DFT results

At the HSE06 level, nickel incorporated on the magnesium sublattice in rock-salt MgO (charge +1, spin 1/2, about D4h symmetry, nucleus: Mg with 6 O at 2.08 to 2.11 Å, 4.23 Å from the atom with the most spin, mean of 2 alike) shows a ²⁵Mg quadrupolar coupling constant CQ of 0.22 MHz, a Voronoi spin population of the atom of 0.005 electrons, a site-projected net spin of s character (PAW sphere) of 0.001 electrons, a p-projected spin magnetization within the atom's PAW sphere of 0.001 electrons and a d-projected spin magnetization within the atom's PAW sphere of 0.001 electrons.

At the HSE06 level, magnesium incorporated on the aluminum sublattice neighboring beryllium incorporated on the aluminum sublattice in w-AlN (charge 0, spin 1, about C1 symmetry, nucleus: Mg with 4 N at 1.99 to 2.21 Å, part of the defect, 3.8 Å from the atom with the most spin) shows a ²⁵Mg quadrupolar coupling constant CQ of 18.5 MHz, a quadrupolar asymmetry parameter ηQ of 0.23, a Voronoi spin population of the atom of 0.034 electrons, a site-projected net spin of s character (PAW sphere) of -0.002 electrons, a p-projected spin magnetization within the atom's PAW sphere of 0.009 electrons and a d-projected spin magnetization within the atom's PAW sphere of 0.005 electrons.

According to DD-PBE0 on HSE06 geometries, C on B's site next to Mg on B's site in h-BN [P63/mmc] (at the measured lattice, charge +1, spin 1/2, about C1 symmetry, nucleus: Mg with 4 N at 1.94 to 2.14 Å, part of the defect, 1.97 Å from the atom with the most spin) has a ²⁵Mg quadrupolar coupling constant CQ of -8.82 MHz and a Voronoi spin population of the atom of 0.001 electrons.

At the HSE06 level, magnesium incorporated on the silicon sublattice neighboring beryllium incorporated on the silicon sublattice in 4H-SiC (4H polytype, charge -1, spin 1/2, on the hexagonal site of Si and the hexagonal site of Si, about C1 symmetry, nucleus: Mg with 4 C at 2.06 to 2.19 Å, part of the defect, 2.17 Å from the atom with the most spin) (remark: may be spin-contaminated) shows a ²⁵Mg quadrupolar coupling constant CQ of -15.0 MHz, a quadrupolar asymmetry parameter ηQ of 0.54, a Voronoi spin population of the atom of 0.079 electrons, a site-projected net spin of s character (PAW sphere) of -0.003 electrons, a p-projected spin magnetization within the atom's PAW sphere of 0.025 electrons and a d-projected spin magnetization within the atom's PAW sphere of 0.009 electrons.